Calculated properties

* wurtzite GaN [P63mc], P on N's site next to interstitial N, charge +1: r2SCAN meta-GGA (remark: such values missed their lab check, which had only other elements) initial-state Ga 2p binding-energy shift from the perfect crystal (one atom 3.3 Å from the defect's centre, the highest in value of 3 sorts there) 0.47 eV, initial-state Ga 2p binding-energy shift from the perfect crystal (one atom 3.4 Å from the defect's centre, the lower in value of 2 sorts there) 0.39 eV, initial-state Ga 2p binding-energy shift from the perfect crystal (one atom 3.4 Å from the defect's centre, the higher in value of 2 sorts there) 0.61 eV, initial-state Ga 2p binding-energy shift from the perfect crystal (one atom 3.5 Å from the defect's centre) 0.57 eV, initial-state Ga 2p binding-energy shift from the perfect crystal (one atom 5.0 Å from the defect's centre) 0.71 eV
* zinc blende gallium arsenide, As vacancy neighboring As-site C, q = +2: r2SCAN meta-GGA (remark: such values missed their lab check, which had only other elements; one k-point can split like atoms by about 0.3 eV) initial-state Ga 2p binding-energy shift from the perfect crystal (one atom 1.6 Å from the defect's centre) 0.81 eV, initial-state Ga 2p binding-energy shift from the perfect crystal (mean over 2 atoms 2.9 Å from the defect's centre) 0.37 eV, initial-state Ga 2p binding-energy shift from the perfect crystal (mean over 2 atoms 3.6 Å from the defect's centre) 1.04 eV, initial-state Ga 2p binding-energy shift from the perfect crystal (one atom 4.0 Å from the defect's centre) 0.24 eV, initial-state Ga 2p binding-energy shift from the perfect crystal (one atom 4.8 Å from the defect's centre) 1.07 eV
* monoclinic gallium oxide, interstitial C, defect charge 0, O site with CN = 3, host d(O–Ga) = 1.84–1.94 Å: r2SCAN meta-GGA (remark: such values missed their lab check, which had only other elements) initial-state Ga 2p binding-energy shift from the perfect crystal (one atom 1.9 Å from the defect's centre) -0.03 eV, initial-state Ga 2p binding-energy shift from the perfect crystal (one atom 2.0 Å from the defect's centre) -0.18 eV, initial-state Ga 2p binding-energy shift from the perfect crystal (one atom 2.7 Å from the defect's centre) 0.13 eV, initial-state Ga 2p binding-energy shift from the perfect crystal (one atom 3.1 Å from the defect's centre) 0.01 eV, initial-state Ga 2p binding-energy shift from the perfect crystal (one atom 3.2 Å from the defect's centre) 0.05 eV